DFT results

According to DFT-LDA, Al_i^0 in orthorhombic In2AlSb3 (Pmmn) (supercell size: 24 atoms, reference: pure elements) has a formation energy E_f of 0.68 eV.
According to r2SCAN meta-GGA, a neutral O vacancy (site 2 of 4) in Sc2TaNbO8 (C2) (24-atom cell, from the pure elements) has a formation energy E_f of 6.02 eV.
According to DFT (PBEsol), Mo2C (P-31m) has an electronic density of states near the Fermi level (within about 0.2 eV) of 0.641 states/eV per atom.
At the DFT (PBEsol) level, orthorhombic MnNiZnCd5 (Amm2) (remark: doubtful: the cell and its end members may not have kept one structure) shows a ΔE_mix vs. P4/mmm MnNiZn6 and P4/mmm MnNiCd6 of 24.11 meV per atom.
At the rev-vdW-DF2 level, the (11-20) surface plane of trigonal ordered Hf0.5Ti0.5As0.5P0.5 (P-3m1) (3.6 Å thick film) (remark: doubtful: it includes the strain energy of another functional's geometry) shows a surface formation energy of 1.50 J/m^2.
According to HSE12s, VSn2Se6 (R-3) (remark: not the ground state; doubtful) has an electronic density of states near the Fermi level (within about 0.2 eV) of 0.290 states/eV per atom.
At the r2SCAN+D3(BJ)-ATM level, the (010) surface plane of monoclinic Cd2ZnTe3 (Cc) (6.7 Å thick film) shows a VBM depth below vacuum of 5.53 eV.
According to DFT-LDA, Pb_Cu in cubic Pt7Cu (Fm-3m) (1/4 substitution) has an electronic density of states near the Fermi level (within about 0.4 eV) of 1.129 states/eV per atom.
At the r2SCAN meta-GGA level, the (110) surface plane of tetragonal Nb2IrPd (P4/mmm) (4.0 Å thick film) shows an electron work function of 4.23 eV.
At the r2SCAN+D3(BJ) level, the (010) surface plane of orthorhombic Sc2HfPd3Ge3 (Amm2) (5.8 Å thick film) shows a surface formation energy of 2.14 J/m^2.
At the HSE06 hybrid DFT level, tetragonal ScHfPd6 (P4/mmm) shows an electronic density of states near the Fermi level (within about 0.4 eV) of 0.196 states/eV per atom.
According to HISS, Vac_F^0 (site 1 of 3) in a sheet of In3SeF7 (periodic cell with 33 atoms) (remark: doubtful) has a net spin magnetic moment per cell of 1 μB.
At the MS-B86bl level, cubic ordered In0.25Ga0.75As (Pm-3m) shows an electronic density of states near the Fermi level (within about 0.4 eV) of 0.504 states/eV per atom.
According to SOGGA, monoclinic SnWMoSe5S (Cm) (remark: doubtful: it includes the strain energy of another functional's geometry) has a ΔE_mix vs. Cm SnWMoS6 and Cm SnWMoSe6 of -8.875 meV per atom.
At the r2SCAN meta-GGA level, Ca8Mg5Zn (Cmmm) shows an average distance between Zn and its 12 nearest neighbours of 3.466 Å.
According to HSEsol, the (010) surface plane of monoclinic La2Ni2Ga (C2/c) (11.0 Å thick film) has an electronic density of states near the Fermi level (within about 0.2 eV) of 0.608 states/eV per atom.
According to HSE06 hybrid DFT, HfZrPdS6 (P1) has a calculated energy gap of 1.34 eV.
According to r2SCAN+rVV10, Vac_O^0 (next to 2 Hf and 1 Ti) in monoclinic HfTi2SiO8 (P2/m) (supercell size: 48 atoms, reference: pure elements) has a formation energy E_f of 6.38 eV.
At the r2SCAN meta-GGA level, monoclinic Ba2In2O5 (C2/m) shows an average electron effective mass of 0.33 m₀.
At the HSE06 hybrid DFT level, hexagonal Hf2CSi (P6_3/mmc) shows an electronic density of states near the Fermi level (within about 0.4 eV) of 0.293 states/eV per atom.
At the PBEsol+DMFT level, CuClI (P-1) shows a maximum long-time d-shell magnetic moment in the paramagnetic phase of 0.014 μB, a maximum equal-time d-shell moment of 0.308 μB and a QP mass enhancement of 1.004.
At the SevenNet-0 (machine-learned potential) level, cubic Ru4Cu3O12 (Im-3) shows a bulk modulus B0 of 213 GPa.
At the HSE06 hybrid DFT level, the (100) surface plane of tetragonal TiNbSb (P4/nmm) (8.8 Å thick film) (remark: doubtful: it includes the strain energy of another functional's geometry) shows a surface formation energy of 1.90 J/m^2.
According to MACE-MPA-0 (machine-learned potential), tetragonal SrHfPd2 (P4/mmm) has a bulk modulus B0 of 66 GPa.
According to DFT (PBEsol), the (110) surface plane of tetragonal Ti3Co2 (P4/mmm) (8.3 Å thick film) (remark: doubtful: two programs disagree under PBEsol) has a total magnetic moment per atom of 0.00 μB per atom.
At the BEEF-vdW level, the (110) surface plane of tetragonal FeCo2Pt5Ni2 (P4/mmm) (7.6 Å thick film) shows a calculated energy gap of 0.00 eV.
At the HSE06 hybrid DFT level, Ca substituting for Zr in Zr4Co7Ge6 (Im-3m) (1 in 8) (remark: doubtful: the average over energy may be far from the value at the Fermi level itself, and can even change the other way) shows an electronic density of states near the Fermi level (within about 0.4 eV) of 0.134 states/eV per atom.
According to DFT (PBEsol), monoclinic La2Ti2O7 (C2/m) (remark: doubtful) has a mh* (harmonic average over directions) of 1.553 m₀.
At the DFT (PBEsol) level, Ta_Nb^0 (next to 4 Nb and 4 Ta) in orthorhombic TaNb2 (Cmmm) (24-site supercell, μ_Ta at the Ta-rich limit) shows a formation energy E_f of -0.02 eV.
At the DFT (PBEsol) level, the (001) surface plane of monoclinic Zr2PdSe6 (C2/m) (10.1 Å thick film) shows a surface formation energy of 0.78 J/m^2.
At the HSE06 hybrid DFT level, the (110) surface plane of monoclinic SrAsH (P2_1/m) (9.5 Å thick film) shows a calculated minimum direct band gap of 1.613 eV.
According to DFT (PBEsol), Mg_Ag (next to 10 Ag and 2 Pd) in trigonal Pd2Ag7 (P-31m) (1/21 substitution) (remark: doubtful) has an electronic density of states near the Fermi level (within about 0.4 eV) of 0.382 states/eV per atom.